{"formula": "neutral Cr atom interacting with a neutral Co atom in vacuum", "case": "lowest electronic state found, head-on collision, by centre-of-mass energy", "xc": "scalar-relativistic PBE0", "remark": "not checked against measurements", "apsis of the collision at 1 eV [Å]": 1.786, "apsis of the collision at 3 eV [Å]": 1.575, "apsis of the collision at 10 eV [Å]": 1.314, "apsis of the collision at 30 eV [Å]": 1.115, "apsis of the collision at 100 eV [Å]": 0.898, "apsis of the collision at 300 eV [Å]": 0.698}
{"formula": "a-SiO2 with a surface OH coverage of 4.1 per nm²", "case": "bis(cyclopentadienyl)ruthenium adsorbed on a full inhibitor layer of trimethoxy(propyl)silane (bound by Si(nPr)(OMe)3 + H* → SiC5H13O2* + CH4O; 2.8 per nm²), 1.45 nm² cell", "xc": "transition-state theory on rev-vdW-DF2//r2SCAN+rVV10", "remark": "not checked against measurements; one patch of a glass that a learned potential made; the slab has a lower form; with estimated vibrations", "activation energy of non-dissociative desorption at 250 °C (Arrhenius) [eV]": 0.37, "lg(k_des/s⁻¹), molecular desorption, T = 150 °C": 11.8, "lg(k_des/s⁻¹), molecular desorption, T = 250 °C": 12.7}
{"formula": "thermally activated (plasma-free) ALD of TaSi2 on TaSi2(10-12) with Si termination, exposures in the order Ta(CH3O)5, SiHCl3, H2", "case": "doses: 10 Pa for 2 s then 100 Pa for 10 s then 100 Pa for 10 s, with 5 s purges", "xc": "a mean-field microkinetic model on optB88-vdW//rev-vdW-DF2 (worse than guessing on published processes)", "remark": "this model missed its lab check; growth from the precursor alone may be false; the model has no sink for the precursor's carbon, so any that stays limits growth; saturation is unsure, as dense layers rebuild the surface; etching, with solid SiO2 favoured; that may be false, as this functional puts deposition too far uphill; the amount may depend on the film's assumed reach", "net number of Si atoms deposited per unit area per cycle at 400 °C [atoms/nm²]": -5.6, "net number of Ta atoms deposited per unit area per cycle at 400 °C [atoms/nm²]": -2.8}
{"formula": "HfO2:Dy (Pca2₁, 12.5% cation-site substitution, 3.12% of O sites vacant for charge balance)", "case": "stress-free, one quasi-random Hf28Dy4O62 cell, single domain, axis 1 the long one and 3 along the polarization as counted from fluorite", "xc": "HSE", "remark": "not checked against measurements", "33 component of the piezoelectric strain tensor d [pm/V]": -0.7, "31 component of the piezoelectric strain tensor d [pm/V]": 0.0, "32 component of the piezoelectric strain tensor d [pm/V]": -2.3, "15 component of the piezoelectric strain tensor d [pm/V]": 1.8, "24 component of the piezoelectric strain tensor d [pm/V]": 7.2, "d33,f (clamped film, along c) [pm/V]": -1.48}
{"formula": "a-InGaZnO4", "case": "O atom (bonded to 1 In, 1 Ga and 1 Zn at 1.93 to 2.06 Å), defect-free, quenched sample 6", "xc": "r²SCAN", "remark": "such values missed their lab check; a learned potential made the glass", "nuclear quadrupole coupling constant C_Q of ¹⁷O [MHz]": 4.67, "η_Q": 0.81}
{"formula": "third transition state in the aqueous cleavage of the Si-Ge bond of Si(GeH3)2(OH)-GeH3 (a cluster model of SiGe) by F⁻", "case": "3 further explicit waters, etchant at 1 mol/L, associative path; at this point: H transfer", "xc": "ωB97M-V/SMD//B3LYP-D4", "IAO-derived charge of the silicon center [e]": 1.17, "IAO charge on the leaving Ge [e]": -0.14}
{"formula": "formation of Al(N(CH3)2)(Cp)* and N(CH3)2* from Al(N(CH3)2)2(Cp)* on IrAl(110) terminated by both Al and Ir atoms", "xc": "rev-vdW-DF2", "Al-N bond length in the transition state (breaking bond) [Å]": 2.47, "TS imaginary mode frequency with a frozen slab (absolute value) [cm^-1]": 294, "q_Bader(ads) at the TS [e]": -0.27, "E_ZPE(TS) − E_ZPE(IS) [eV]": -0.06}
{"formula": "monoclinic hafnium oxide", "case": "C at an interstitial site, net spin 1 μB at charge +1 and 0 μB at charge 0", "xc": "HSE", "remark": "such energies were too low in their lab check", "vertical emission energy for radiative electron capture at charge state +1 [eV]": 0.54, "vertical photoionization energy for electron emission from charge state 0 [eV]": 3.54}
{"formula": "ZrCoP", "sg": "Pnma", "case": "r2SCAN structure, axes b < a < c", "xc": "r2SCAN+SOC", "G/A (ballistic) across (111) [×10¹⁵ S/m²]": 0.0655}
{"formula": "1L MoS2 covered by amorphous Al2O3", "case": "O atom (bonded to 4 Al at 1.90 to 1.96 Å; 6.5 Å into the amorphous Al2O3 from the interface) in a stack", "xc": "r2SCAN ΔSCF on HSE06+D3(BJ) geometries", "remark": "atoms' shifts narrowly missed their lab check; one small model of the interface", "O 1s CLS vs. mean BE inside a-Al2O3 [eV]": 0.51}
{"formula": "I/Ag(111) with 10.4 I atoms nm⁻² adsorbed on the originally clean surface", "case": "reaction I(g) → I(surface), 0.86 nm² cell", "xc": "r2SCAN+rVV10", "remark": "this method missed its lab check; a rebuilt layer, which a real surface needn't reach", "average ΔE of reaction over the coverage range from zero to the present coverage [eV]": -2.26}
{"formula": "gaseous RhI(CO)2", "case": "name: dicarbonyliodorhodium", "xc": "ωB97M-V//ωB97X-D3(BJ)", "RMS radius of the excess-electron orbital in the relaxed anion [Å]": 2.0}